1. CH3NC_ads on rhodium (111): rev-vdW-DF2 closest C(ads)–Rh(surf) contact 2.04 Å, d_max(C-N) within the adsorbate 1.44 Å, length of the C–H bond in the adsorbed state 1.10 Å